Calculated properties

With a mean-field microkinetic model on r²SCAN+rVV10//rev-vdW-DF2 (worse than guessing on published processes), we obtain for thermal ALD of Ir on Ir(100) from Ir(hfac)(CO)2, then H2 (doses: 10 Pa for 2 s then 100 Pa for 10 s, with 5 s purges, hfac: hexafluoroacetylacetonate) (remark: this model missed its lab check; the model has no sink for the precursor's carbon, so any that stays limits growth; no sign that the precursor is stable) a top of the ALD temperature window over a 50 to 400 °C sweep of 400 °C.
Calculations on cleavage of the Si-C bond in Si(OH)3-C6H5 by aqueous HF2⁻, a cluster model for as-deposited and plasma-treated low-k dielectrics (microsolvated by 3 extra waters, 1 mol/L etchant, associative route) with LC-ωPBE-D3(BJ)/SMD//B3LYP-D4 (remark: this method missed its lab check) yield a G(reactant complex) − G(separated reactants) at 25 °C of 11.6 kJ/mol, a Gibbs energy of activation Δ‡G for TS1 measured from the isolated reactants (formation of the Si-F bond, 25 °C) of 58.9 kJ/mol, a Gibbs free energy of the intermediate (adduct) relative to the separated reactants at 25 °C of 39.2 kJ/mol, a G_rel(TS2) at 25 °C (Si–C bond rupture and H transfer, separated reactants = 0) of 127.2 kJ/mol and a ΔG(separated reactants → product complex) at 25 °C of -87.3 kJ/mol.
With r²SCAN+rVV10, we obtain for the etch step *YF2 + *O + HF(g) + HF(g) → *YF2-F + *O-H + HF(g) (HF splitting its H-F bond over YF2 and O, with a second HF as the proton's relay) on fluorinated Ia-3 Y2O3(111) carrying 9.3 F per square nanometre (before the step the site Y has bonds of 2.20, 2.22, 2.28 and 2.33 (to O) and 2.29 and 2.38 Å (to F), 1.94 nm² slab cell) (remark: one edge is a state of the slab's back; the surface has many forms, and lower ones may exist) a highest occupied level of the slab relative to the vacuum level before reaction of -5.62 eV, a lowest unoccupied level of the slab relative to the vacuum level before reaction of -2.05 eV, a slab HOMO energy vs. vacuum after reaction, with any gas-phase product removed of -5.94 eV and a vacuum-referenced energy of the slab's lowest unoccupied state after reaction and desorption of any volatile product of -2.38 eV.
Calculations on interstitial zinc (Zn_{i}) diffusion in bromellite (BeO) (path: the lowest for long-range travel within one plane, charge +2) with r²SCAN (remark: not checked against measurements) yield a diffusion energy barrier of 1.08 eV, a volume of migration, defined as +∂Em/∂p of 0.8 Å3, a slope of migration energy vs. tensile biaxial strain in the (001) plane of 13 meV/%, a (∂Em/∂ε)_min over orientations, uniaxial stress along [100], tension positive of -2 meV/% and a largest (most positive) strain coefficient of the migration energy among orientations, under uniaxial tension along [100] of 15 meV/%.
Calculations on the gas-phase abstraction reaction of O atoms with Si(CH3)4 to give Si(CH2)(CH3)3 and OH with CCSD(T)//ωB97X-D3(BJ) (remark: the same calculation in ωB97M-V missed its lab check on activation energies) yield an enthalpy of activation at 298 K (triplet pathway, from separated reactants) of 28.7 kJ/mol.
With HSE06 ΔSCF on r²SCAN+rVV10 geometries, we obtain for an O atom (in C9H21O3Ti; bonded to C and Ti) of the adsorbed product of the step O-H* + Ti(OiPr)4 → O-Ti(OiPr)3* + iPrOH on chlorinated α-Al2O3(0001), with 5.1 terminal Cl and 5.1 bridging OH per nm² (adsorbed at a surface density of 0.73 × 10¹⁴ per cm²) (remark: its lab check passed, but had no case like this; the product may have lower forms) a BE(O 1s) relative to E_vac of the surface prior to adsorption (single-line experimental calibration) of 538.51 eV and an oxygen 1s core-electron binding energy shift (ΔCEBE) from the same level in the substrate of 0.44 eV.
Calculations on an F atom (bonded to S; F-S 1.57 Å; one of 2 alike) of intact adsorbed SF4 on OH-terminated amorphous HfO2 (6.7 OH nm⁻²) (adsorbed at a surface density of 0.84 × 10¹⁴ per cm²) with PBEsol ΔSCF on r²SCAN+rVV10 geometries (remark: not checked against measurements; one small patch, and a learned potential made the glass; less sure, as electrons probably drifted into a level that the hole pulls down) yield a F 1s CLS relative to the F atom bonded to S in gas-phase SF4, d(F–S) 1.56 Å of -2.22 eV.
With r²SCAN, we obtain for a Zn atom (with a share of the trapped electrons; neighbours O at 1.91, 2.00 and 2.12 Å; nearest metal Zn at 2.48 Å; 3.45 Å from the defect) at interstitial H (charge -1; as a hydroxyl; nearest metals Zn at 2.4 Å, Ga at 2.4 Å, Zn at 2.5 Å, Zn at 2.6 Å and Ga at 2.6 Å) in amorphous multicomponent oxide with In, Ga and Zn cations in a mole ratio of 1:3:6 (remark: a learned potential made the glass; metals trap two of the electrons, and in HSE06 such forms are almost never as stable as charge +1; includes a lasting rearrangement of the glass) a change in s-orbital occupation in the atomic sphere relative to the same atom in the defect-free structure of 0.08.
With r²SCAN + Kubo-Greenwood on PBEsol geometries, we obtain for fluorine atoms randomly occupying rhodium lattice sites in RhAl (#221) (24% of Rh sites, equivalent to 11.8 per 100 total lattice sites, no thermal vibrations, isotropic average) (remark: the lattice partly rebuilt itself on relaxing) a residual electrical resistivity of 179 micro-ohm cm and a residual resistivity per unit defect concentration of 15 μΩ cm per % of sites.
Calculations on Ni_n (n = 5) on O-precovered W(110) (½ ML O in threefold hollows, 2×1 periodicity) (energetically preferred 3D or upright adsorption geometry) with r²SCAN+rVV10 yield a smallest Ni-Ni separation within the cluster of 2.24 Å, a minimum distance to surface O atoms of 1.90 Å, a Bader charge transfer from the cluster to the support (positive when the cluster loses electrons) of 0.08 e, a total Hirshfeld spin moment of the cluster of 3.1 Bohr magnetons and an adhesion energy relative to the free cluster frozen in its supported geometry (positive = bound) of 10.10 eV.
Calculations on antipolar orthorhombic (Pbca) Hf0.5Zr0.5O2 with Sr on 3.12% of the cation sites and compensating vacancies on 1.56% of the O sites (clamped to the polar phase's (001) plane at +3% biaxial strain, in its own lowest orientation, one quasi-random Zr16Hf15SrO63 cell) with GGA-PBEsol (remark: not checked against measurements) yield a relative energy (polar Pca2_1 film = 0) of -32.5 meV per formula unit.
With ωB97M-V//ωB97X-D3(BJ), we obtain for the reactant complex of the gas-phase protolysis ScCp2Cl + N2H4 → Sc(NH2NH)Cp2 + HCl (singlet) (remark: not checked against measurements) an enthalpy at 298 K with respect to the infinitely separated reactants of -105.5 kJ/mol.
Calculations on the removal of one surface atom as GeBr4(g) on (100) surface of Si0.5Ge0.5, reconstructed p(2×2) with buckled dimers and initially bare, after adsorbing 9.8 Br per square nanometre (1.23 nm^2 surface supercell) with RPBE//r²SCAN+rVV10 (remark: not checked against measurements; a rebuilt layer, which a real surface needn't reach; an upper bound; one random arrangement of the alloy) yield a lowest-energy removal cost among the sites examined, any ligands taken off the surface of 1.50 eV.
Calculations on vacancy-mediated lanthanum diffusion in MoC (#187) (substituting for Mo, as a complex with a vacant Mo site) with optB86b-vdW on r²SCAN geometries (remark: not checked against measurements; activation energies built on it missed their lab check) yield a barrier to long-range 3D migration of 4.46 eV and an E_saddle,max (solute hops) − E_min (solute–vacancy pair) of 0.62 eV.
With optB88-vdW//rev-vdW-DF2, we obtain for SiH2I2(ads) → SiHI2(ads) + H(ads) on CoSi2(111) (Si termination, Co precoverage 5.4 nm⁻²) (cell cross-section 1.12 nm^2) (remark: not checked against measurements; an adsorbed state may be short-lived; it may split as it lands) an energy of reaction with all species adsorbed separately of -0.46 eV.
Calculations on a Ge vacancy near the SiO2/Si0.75Ge0.25(110) interface (Si0.75Ge0.25 strained to Si) (2.8 Å into the Si0.75Ge0.25 from interface 1, at a site bonded to 4 Si, Fermi level at the VBM of Si0.75Ge0.25, against Ge) with HSE (remark: one site in one model; not checked against measurements) yield a defect formation energy in charge state -1 of 4.48 eV.